{"formula": "H(ads) on Mo(110) precovered with C5H5 at 1.7 groups/nm²", "case": "lateral cell area: 1.75 nm²", "xc": "rev-vdW-DF2", "shortest bond from adsorbate H to surface Mo [Å]": 1.93}